Simulation summary

Within HSE06-D3(BJ)//r2SCAN+rVV10, the reaction N-H* + SiH2(NHtBu)2 → N-SiH2(NHtBu)* + tBuNH2 (first ligand exchange) on β-Si3N4(0001) with 6.0 NH2 and 6.0 NH per nm² (1.50 nm² cell) (remark: not checked against measurements) is found to have a ΔE_ads before reaction (negative if bound) of -0.76 eV, an energy change on going from the separated reactants to the separated products of -0.55 eV, a product-complex energy relative to the separated reactants (products adsorbed, not yet desorbed) of -1.10 eV and a desorption energy of the gaseous product of 0.55 eV.
The reaction O-Zr(C5H5)(NMe2)2* + NH3 → O-Zr(C5H5)(NH2)(NMe2)* + HNMe2 (co-reactant's ligand exchange; following O-H* + ZrCp(NMe2)3 → O-Zr(C5H5)(NMe2)2* + HNMe2; the grafted Zr is bonded to one O of the surface) on α-cristobalite SiO2(101) surface with a single-silanol density of 4.9 nm⁻² (1.63 nm² cell) was studied in RPBE//r2SCAN+rVV10 (remark: not checked against measurements), where its ΔE_ads before reaction (negative if bound) equals -0.38 eV and its energy of the separated products relative to the separated reactants, at the best site found equals -0.27 eV.
Within r2SCAN+rVV10, the etch step (*Si)2(*SiCl)SiCl + Cl2(g) → (*Si)2SiCl2 + *SiCl2 (Cl2 breaking the Si-Si dimer bond) on (2×1)-reconstructed Si(100) carrying one Cl on every dimer atom (1.18 nm² cell) (remark: not checked against measurements) is found to have an adsorption energy of the reactant in the initial state, negative when bound of -0.18 eV and an energy change from the separated reactants to the product of -1.62 eV.
The reaction AsH2C(CH3)3(g) → AsHC(CH3)3* + H* (dissociative adsorption; AsHC(CH3)3 goes to the Si atom and H to the Ge atom) at the two atoms of one dimer (bare Si and bare Ge) on H/Si(001)-(2×1), H-covered everywhere but the reaction site (2.36 nm² cell) was studied in r2SCAN+rVV10 (remark: not checked against measurements), where its ΔE_ads before reaction (negative if bound) equals -1.38 eV and its energy change on going from the separated reactants to the product equals -2.36 eV.
The ligand transfer F* + Al(C2H5)3 → C2H5* + AlF(C2H5)2, which hands C2H5 to a top Hf atom (originally bonded to 5 F and 3 O) on fluorinated m-HfO2(-111) with 18.3 F/nm² (1.31 nm² cell) was studied in HSE06-D3(BJ)//r2SCAN+rVV10 (remark: not checked against measurements; the starting site has a lower form; the surface is metastable, as it has a lower form), where its adsorption energy of the reactant in the initial state, negative when bound equals -1.08 eV, its energy change of reaction, separated reactants to products after desorption equals 0.06 eV, its final-state energy before desorption, relative to the separated reactants equals -1.80 eV and its product desorption energy equals 1.87 eV.
The reaction SiH4(g) → SiH3* + H* (dissociative adsorption; SiH3 goes to the Al adatom and H to the N rest atom) at an adatom and the nearest rest atom (bare Al and bare N) on AlN(000-1)-(2×2)-Al_ad, clean surface (1.00 nm² cell) was studied in r2SCAN+rVV10 (remark: not checked against measurements), where its ΔE_ads before reaction (negative if bound) equals -0.66 eV, its energy change on going from the separated reactants to the product equals -2.61 eV and its reaction energy for the lowest-energy site found, from separated reactants to product equals -3.06 eV.
The etch step (*Ge)(*GeH)2GeH + H2O(g) → (*Ge)(*GeH)GeH(OH) + *GeH2 (H2O breaking the Ge-Ge chain bond) on Ge(110), with one H on each top Ge atom (1.36 nm² cell) was studied in r2SCAN+rVV10 (remark: not checked against measurements), where its energy of adsorption before reaction (negative = favourable) equals -0.15 eV and its E_rxn (product minus isolated reactants) equals 0.94 eV.
Within r2SCAN+rVV10, the reaction SiH2Cl2(g) → SiHCl2* + H* (dissociative adsorption; SiHCl2 goes to the Sn atom and H to the Si atom) at the two atoms of one dimer (bare Si and bare Sn) on 2×1-reconstructed clean Si(001) (2.36 nm² cell) (remark: not checked against measurements) is found to have a ΔE_ads before reaction (negative if bound) of -0.54 eV and a reaction energy for the lowest-energy site found, from separated reactants to product of -1.79 eV.